Formula	Symmetry	Case	Functional	Remark	Result
ordered Fe2Se0.5S2.5	#5	-	SevenNet-0 (machine-learned potential)	doubtful: it relaxed to a cell whose proportions differ from the given one's by over 8%	shear modulus (Hill average) 41.52 GPa; Young's modulus (Hill average) 108.1 GPa; highest zone-centre vibration of the computed cell 365.6 cm⁻¹; energy of mixing from Fe2Se3 and Fe2S3 in the R-3c structure 1.379 meV/atom; Poisson's ratio (Hill average) 0.302; longitudinal speed of sound in a polycrystal 5.241 km/s
Ba2Sr2Zn	-	(001) film, about 13 Å thick (on the ordered crystal's own axes), with La for the outermost Sr	PBEsol+U+SOC	-	work function 2.8 eV
Cu2In3GaTe8	#22	-	DFT (PBEsol)	-	theoretical band gap 0.0 eV
FeCo4Pt	#191	(10-10) surface, 3.5 Å thick layer	MACE-MPA-0 (machine-learned potential)	-	surface energy 2.2 J/m2